[LDA] Ga2 O6 Sc1 Y1 in R3, on the lattice of YScAl2O6: hole conductivity effective mass (directional harmonic mean) = 2.622 m_e